Pb2TaO4 [I4/mmm, #139] (constrained to the Ba2TaO4 lattice) was studied in hybrid DFT (HSE06), where its calculated Eg equals 0.00 eV. Within rVV10, C5FeS5 [C2/c] (at 4 GPa) (remark: doubtful: two programs disagree under rVV10) is found to have an electron effective mass of 4.68 m0. Within TASK, V2MoSe8 [Cmm2, #35] is found to have a near-Fermi-level density of states (DOS, window half-width ≈ 0.4 eV) of 0.322 states/eV per atom. NaLiNb2Te4 [P-3m1, #164] was studied in DFT (r2SCAN), where its calculated min. direct gap equals 0.982 eV. BaIrGeO6 [P312, #149] ((0001) plane strained biaxially by -1%) was studied in hybrid DFT (HSE06) (remark: doubtful), where its calculated Eg equals 1.12 eV. Within MACE-MPA-0 (machine-learned potential), Zr8Ni [I4/mmm, #139] is found to have a mean atomic volume of 21.6 Å³ per atom. Within DFT (r2SCAN), CsGeBr3 [P4/mmm] is found to have a theoretical density of 4.330 g/cm^3, an average nearest-neighbor distance ⟨dNN⟩ of 3.002 Å, a lattice constant a of 5.540 Å, a unit cell dimension c of 5.564 Å and a mean Ge-site bond distance (CN = 6) of 2.774 Å. LiOsAs2O6 [R3] was studied in DFT (r2SCAN) (remark: doubtful), where its hole eff. mass (directional harmonic avg.) equals 3.888 m0.